Crystal & Space group & Method & Result \\
\hline
Ta₄SiC₂ & Cmcm, No. 63 & r²SCAN & stiffness coefficient c44 100 GPa; stiffness coefficient c55 174 GPa; stiffness coefficient c66 195 GPa \\
MgRh₂In & P4/mmm, No. 123 & r²SCAN & stiffness coefficient c11 268 GPa; stiffness coefficient c12 77.8 GPa; stiffness coefficient c13 114 GPa; stiffness coefficient c33 238 GPa; stiffness coefficient c44 95.4 GPa; stiffness coefficient c66 60.2 GPa \\
ScMg₆Zn₆ & Immm, No. 71 & r²SCAN & stiffness coefficient c11 125 GPa; stiffness coefficient c12 41.2 GPa; stiffness coefficient c13 27.0 GPa; stiffness coefficient c22 129 GPa; stiffness coefficient c23 20.3 GPa; stiffness coefficient c33 133 GPa \\
BaBi₆O₄(AsO₄)₄ & P1̄, No. 2 & r²SCAN & stiffness coefficient c24 -6.7 GPa; stiffness coefficient c25 2.1 GPa; stiffness coefficient c26 -4.2 GPa; stiffness coefficient c34 -3.2 GPa; stiffness coefficient c35 -3.3 GPa; stiffness coefficient c36 4.7 GPa \\
Sc₄SeS₂ & R3̄m, No. 166 & r²SCAN & stiffness coefficient c11 161 GPa; stiffness coefficient c12 35.8 GPa; stiffness coefficient c13 58.8 GPa; stiffness coefficient c33 150 GPa; stiffness coefficient c44 46.7 GPa; stiffness coefficient c14 25.0 GPa \\
BaAg2Al3 & P6/mmm & r²SCAN & stiffness coefficient c11 112 GPa; stiffness coefficient c12 42.8 GPa; stiffness coefficient c13 42.3 GPa; stiffness coefficient c33 136 GPa; stiffness coefficient c44 47.9 GPa \\
YbMnGe & Pnma, No. 62 & r²SCAN & stiffness coefficient c11 137 GPa; stiffness coefficient c12 30.0 GPa; stiffness coefficient c13 35.1 GPa; stiffness coefficient c22 127 GPa; stiffness coefficient c23 52.2 GPa; stiffness coefficient c33 98.5 GPa \\
Ta₂O₅ (tantala) & Pmmn, No. 59 & r²SCAN & stiffness coefficient c44 61.8 GPa; stiffness coefficient c55 65.6 GPa; stiffness coefficient c66 17.8 GPa \\
CdZnSeS & R3m, No. 160 & r²SCAN & stiffness coefficient c11 90.2 GPa; stiffness coefficient c12 41.5 GPa; stiffness coefficient c13 41.3 GPa; stiffness coefficient c33 117 GPa; stiffness coefficient c44 18.9 GPa; stiffness coefficient c14 -8.4 GPa \\
Ba₂UO₂(PO₄)₂ & P1̄, No. 2 & r²SCAN & stiffness coefficient c24 7.9 GPa; stiffness coefficient c25 6.7 GPa; stiffness coefficient c26 -9.6 GPa; stiffness coefficient c34 10.2 GPa; stiffness coefficient c35 -9.6 GPa; stiffness coefficient c36 -8.4 GPa \\
Ta₃NbS₆ & P6₃22, No. 182 & r²SCAN & stiffness coefficient c11 223 GPa; stiffness coefficient c12 58.8 GPa; stiffness coefficient c13 58.0 GPa; stiffness coefficient c33 188 GPa; stiffness coefficient c44 75.3 GPa \\
BaSrPt₈B₂ & P6/mmm, No. 191 & r²SCAN & stiffness coefficient c11 215 GPa; stiffness coefficient c12 138 GPa; stiffness coefficient c13 127 GPa; stiffness coefficient c33 297 GPa; stiffness coefficient c44 53.3 GPa \\
CaAu₂Ga₂ & I4/mmm, No. 139 & r²SCAN & stiffness coefficient c11 90.0 GPa; stiffness coefficient c12 66.7 GPa; stiffness coefficient c13 81.2 GPa; stiffness coefficient c33 117 GPa; stiffness coefficient c44 23.9 GPa; stiffness coefficient c66 20.3 GPa \\
Mg₆Au₅ & Immm, No. 71 & r²SCAN & stiffness coefficient c11 133 GPa; stiffness coefficient c12 67.9 GPa; stiffness coefficient c13 36.5 GPa; stiffness coefficient c22 109 GPa; stiffness coefficient c23 65.2 GPa; stiffness coefficient c33 129 GPa \\
BaSrSn₂ & Amm2, No. 38 & r²SCAN & stiffness coefficient c11 60.8 GPa; stiffness coefficient c12 20.3 GPa; stiffness coefficient c13 18.0 GPa; stiffness coefficient c22 62.5 GPa; stiffness coefficient c23 20.1 GPa; stiffness coefficient c33 55.6 GPa \\
C₇H₇NO₆Zn & C2/c, No. 15 & r²SCAN+rVV10 & stiffness coefficient c46 -1.7 GPa \\